Computed values

| formula | case | method | remark | shortest F–H distance between the molecule and an inhibitor (F in the molecule, H in the inhibitor) [angstrom] | precursor W height above the top non-hydrogen atom of the undisturbed layer [angstrom] | net charge of the adsorbed molecule by Bader charge analysis [e] |
|---|---|---|---|---|---|---|
| clean (100)-oriented TiN surface | WF6 adsorbed on a full inhibitor layer of acetic acid (bound by AcOH → C2H3O2* + ½ H2; 5.6 per nm²), 1.78 nm² supercell | r²SCAN+rVV10 | its electronic state is in doubt; the adsorbed precursor is ionized, so this holds only at about one per cell | 2.43 | 2.5 | -0.62 |